{"compound": "SrAgZn2In", "space_group": "Imm2, no. 44", "system": "(100) slab, t_film = 8.7 Å", "method": "SevenNet-0 (machine-learned potential)", "γ_surf [J/m^2]": 0.56}
{"compound": "FrKAu4P2", "space_group": "I-4m2", "system": "neutral P interstitial, 32-atom cell", "method": "r²SCAN", "largest displacement magnitude among host-lattice atoms [Å]": 0.445}